First-principles data

r2SCAN+rVV10 predicts that Cl$_{10}$La$_6$Re (P1, No. 1) has a ⟨V$_{Bader}$⟩(La) of 23.3 Å³, a ⟨V$_{Bader}$⟩(Re) of 35.7 Å³ and a ⟨V$_{Bader}$⟩(Cl) of 31.8 Å³.
r2SCAN+rVV10 predicts that Br$_6$Cs$_2$LaTl (P2$_1$/c, No. 14) has a ⟨V$_{Bader}$⟩(Cs) of 40.2 Å³, a ⟨V$_{Bader}$⟩(Tl) of 32.0 Å³, a ⟨V$_{Bader}$⟩(La) of 21.6 Å³ and a ⟨V$_{Bader}$⟩(Br) of 43.9 Å³.
DFT (r2SCAN) gives PdPtRhRu (P4mm, No. 99) a ⟨V$_{Bader}$⟩(Ru) of 12.9 Å³, a ⟨V$_{Bader}$⟩(Rh) of 14.0 Å³, a ⟨V$_{Bader}$⟩(Pd) of 14.5 Å³ and a ⟨V$_{Bader}$⟩(Pt) of 15.9 Å³.
DFT (r2SCAN) gives BBrCa$_2$N$_2$ (R-3m, No. 166) a ⟨V$_{Bader}$⟩(Ca) of 13.3 Å³, a ⟨V$_{Bader}$⟩(B) of 3.8 Å³, a ⟨V$_{Bader}$⟩(N) of 23.0 Å³ and a ⟨V$_{Bader}$⟩(Br) of 34.6 Å³.
r2SCAN+U predicts that Co2(OH)3Br (C2/m) has a ⟨V$_{Bader}$⟩(Co) of 10.3 Å³, a ⟨V$_{Bader}$⟩(O) of 14.4 Å³, a ⟨V$_{Bader}$⟩(H) of 2.5 Å³ and a ⟨V$_{Bader}$⟩(Br) of 31.4 Å³.
DFT (r2SCAN) predicts that Be$_2$F$_7$Na$_2$ (C2/m, No. 12) has a ⟨V$_{Bader}$⟩(Na) of 8.7 Å³, a ⟨V$_{Bader}$⟩(Be) of 1.3 Å³ and a ⟨V$_{Bader}$⟩(F) of 16.6 Å³.
DFT (r2SCAN) gives Al$_9$Ir$_3$Sc$_2$ (Cmcm, No. 63) a ⟨V$_{Bader}$⟩(Sc) of 11.8 Å³, a ⟨V$_{Bader}$⟩(Ir) of 39.1 Å³ and a ⟨V$_{Bader}$⟩(Al) of 9.0 Å³.
DFT (r2SCAN) predicts that AuCa$_5$Cu$_2$ (I4/mcm, No. 140) has a ⟨V$_{Bader}$⟩(Ca) of 17.2 Å³, a ⟨V$_{Bader}$⟩(Cu) of 35.3 Å³ and a ⟨V$_{Bader}$⟩(Au) of 56.9 Å³.